Simulation summary

Formula; Symmetry; Functional; Computed band-gap energy [eV]
Cu4PtSr; P-6m2, no. 187; HISS+SOC; 0.00